Q: What does PBEsol give for Ru2PtPd2Ni3 (Pmm2)?
A: The density ρ is 12.74 g cm⁻³, the average nearest-neighbor distance ⟨dNN⟩ is 2.584 Å, the cell parameter a is 3.648 Å, the length of lattice vector b is 3.761 Å, the c-axis length is 7.468 Å and the average distance from the Ru site to its 12 nearest neighbors is 2.627 Å.

Task: estimate the PBEsol result for Ni (remark: doubtful).
Answer: density ρ 9.343 g cm⁻³
When it is measured, the density is 8.902 g/cm³ (99.95% pure).